Simulation summary

| Formula | Space group | Case | Functional | Remark | Result |
|---|---|---|---|---|---|
| ordered Ge₀.₆₂₅Si₀.₃₇₅ | Cm, #8 | (010) in-plane biaxial strain of -2% | HSE06 | without LO-TO splitting | highest optical phonon frequency at Γ 434 cm⁻¹ |
| Sr₂BeAs₂ | Cmc2₁, #36 | - | HSE06 | doubtful | calculated energy band gap 0.28 eV |
| K₂PtSe₂ | Immm, #71 | sheared by +2.25% between the [100] and [010] axes | HLE16 | - | average electronic part of the relative permittivity 5.034; static refractive index n(0) averaged over directions 2.244 |
| K₂CdSnS₄ | I4̄, #82 | at 0.5 GPa | HISS+SOC | - | calculated E_g (direct) 3.374 eV |
| SrN₂ (strontium diazenide) | I4/mmm, #139 | - | r2SCAN+rVV10 | - | D(E) averaged from about 0.2 eV below to about 0.2 eV above E_F 0.493 states/eV per atom; Fermi-surface average of v_F 5.298 10⁵ m/s |
| NbTiPd2Cu2Al2 | P-4m2 | - | r2SCAN | - | volume 14.5 A^3/atom |
| Ta₃MoV₂C₆ | P4mm, #99 | - | OFR2 | - | D(E) averaged from about 0.4 eV below to about 0.4 eV above E_F 0.490 states/eV per atom |
| TaCo₂Al | Fm3̄m, #225 | -2.25% strain along [110], no Poisson relaxation | SevenNet-0 (machine-learned potential) | - | strain energy 4.706 meV atom⁻¹; uniaxial stress (tension positive) -5.418 GPa |